Computed values

bilayer of GaSe-type GaInS2 (S-Ga-In-S from the bottom) on PtSe2 in AbC AbbA stacking, stacking listed bottom to top, anions in uppercase, layers strained to a common in-plane lattice constant
functional: r2SCAN+rVV10
remark: not checked against measurements
interlayer spacing between the facing atomic planes: 3.060 Å
electrostatic potential step (vacuum above minus below): -283.2 mV
interlayer shear mode of rigid layers: 16.1 cm-1
interlayer breathing mode of rigid layers: 23.9 cm-1
electron transfer from the lower layer to the upper: -3.65 ×10¹² cm⁻²

parallel bilayer of Sb2Te3 in AbCaB CaBcA stacking, atomic planes listed from the bottom, A/B/C for anions and a/b/c for cations
functional: optB86b-vdW
remark: not checked against measurements; sensitive to the choice of valence shells
interlayer spacing between the facing atomic planes: 2.755 Å

bilayer of GaSe-type GaInSe2 (Se-Ga-In-Se from the bottom) on GaSe-type GaInSe2 (Se-In-Ga-Se from the bottom) in AbbA BccB stacking, atomic planes listed from the bottom, A/B/C for anions and a/b/c for cations
functional: rev-vdW-DF2
remark: not checked against measurements; sensitive to the choice of valence shells
interlayer spacing between the facing atomic planes: 3.129 Å

bilayer of GaSe-type Ga2SSe (Se-Ga-Ga-S from the bottom) on GaSe in AbbA BaaB stacking, stacking listed bottom to top, anions in uppercase, layers strained to a common in-plane lattice constant
functional: optB86b-vdW
remark: not checked against measurements; sensitive to the choice of valence shells
interlayer spacing between the facing atomic planes: 3.260 Å

a parallel bilayer of GaSe in AbbA BccB stacking, at -4% biaxial strain, sites lettered from the bottom, anions in capitals
functional: DFT-LDA
remark: not checked against measurements
interlayer spacing between the facing atomic planes: 3.193 Å
electrostatic potential step (vacuum above minus below): -24.6 mV
interlayer shear mode of rigid layers: 12.3 cm-1
interlayer breathing mode of rigid layers: 23.4 cm-1
mean electrostatic potential at the upper layer's atoms minus the lower's: -24.8 mV

an antiparallel bilayer of CdI2-type ZnCl2 in AbC AcB stacking, sites lettered from the bottom, anions in capitals
functional: DFT-LDA
remark: not checked against measurements
interlayer spacing between the facing atomic planes: 2.993 Å
electrostatic potential step (vacuum above minus below): 1.5 mV
interlayer shear mode of rigid layers: 16.7 cm-1
interlayer breathing mode of rigid layers: 35.2 cm-1
mean electrostatic potential at the upper layer's atoms minus the lower's: 2.2 mV

bilayer of GaSe-type GaInS2 (S-Ga-In-S from the bottom) on GaSe in AbbA BccB stacking, stacking listed bottom to top, anions in uppercase, layers strained to a common in-plane lattice constant
functional: optB86b-vdW
remark: not checked against measurements; sensitive to the choice of valence shells
interlayer spacing between the facing atomic planes: 3.126 Å

bilayer of α-In2Se3-type Al2Se3 (fourfold side up) on α-In2Se3-type Al2Se3 (fourfold side down) in AbBcA BcAaB stacking, atomic planes listed from the bottom, A/B/C for anions and a/b/c for cations
functional: r2SCAN+rVV10
remark: not checked against measurements
interlayer spacing between the facing atomic planes: 3.300 Å
interlayer shear mode of rigid layers: 13.8 cm-1
interlayer breathing mode of rigid layers: 25.3 cm-1